In solute at the Σ5(310)[001] STGB in bcc Mo, one Mo atom replaced by solute per 0.78 nm² of GB, 1.2 Å from the boundary plane
functional: r2SCAN
remark: this method missed its lab check
dopant or impurity segregation energy, bulk Mo substitutional site as zero (negative if trapped): -0.41 eV